First-principles data

crystal, symmetry, system, theory, result
Pd₄Zn₃Al(112), P4/mmm, slab: large, r2SCAN meta-GGA, E_ads(C) from r2SCAN 4.03 eV; E_ads of CH₃ (r2SCAN) 0.84 eV; r2SCAN adsorption energy of C relative to that of CH₃ 3.19 eV
WMoNi2P4, Pmmn, slab: large, r2SCAN meta-GGA, E_ads(C) from r2SCAN 2.00 eV; E_ads(O) from r2SCAN -0.58 eV; r2SCAN-calculated ΔΔE_ads(C − O) 2.58 eV
delta-NbNi₃(001), -, slab: large, r2SCAN meta-GGA, E_ads(C) from r2SCAN 1.99 eV; E_ads(O) from r2SCAN -1.16 eV; r2SCAN-calculated ΔΔE_ads(C − O) 3.15 eV
antiperovskite Mn₃NiN(100), Pm-3m, slab: large, r2SCAN meta-GGA, E_ads(C) from r2SCAN 1.28 eV; E_ads(O) from r2SCAN -1.20 eV; r2SCAN-calculated ΔΔE_ads(C − O) 2.48 eV
MgRu₁₆Zn₂Si(001), C2/m, slab: large, r2SCAN meta-GGA, E_ads(C) from r2SCAN 3.01 eV; E_ads(O) from r2SCAN -0.94 eV; r2SCAN-calculated ΔΔE_ads(C − O) 3.94 eV
Mn₃Ge(100), P4₂/n, slab: large, r2SCAN meta-GGA, E_ads(C) from r2SCAN 2.11 eV; E_ads(O) from r2SCAN -1.48 eV; r2SCAN-calculated ΔΔE_ads(C − O) 3.59 eV
Pd4Al3Sn, P21, "(100) surface, slab: large", r2SCAN meta-GGA, E_ads(C) from r2SCAN 4.16 eV; E_ads of CH₃ (r2SCAN) 0.79 eV; r2SCAN adsorption energy of C relative to that of CH₃ 3.37 eV
MnCo₂(001), I4/mmm, slab: large, r2SCAN meta-GGA, E_ads(C) from r2SCAN 1.38 eV; E_ads(O) from r2SCAN -1.33 eV; r2SCAN-calculated ΔΔE_ads(C − O) 2.71 eV
Ru₂VGe(110), Fm-3m, slab: large, r2SCAN meta-GGA, E_ads(C) from r2SCAN 1.80 eV; E_ads(O) from r2SCAN -0.95 eV; r2SCAN-calculated ΔΔE_ads(C − O) 2.75 eV
Ni₂CuGa(0001), P-3m1, slab: large, r2SCAN meta-GGA, E_ads(C) from r2SCAN 4.52 eV; E_ads of CH₃ (r2SCAN) 0.52 eV; r2SCAN adsorption energy of C relative to that of CH₃ 4.00 eV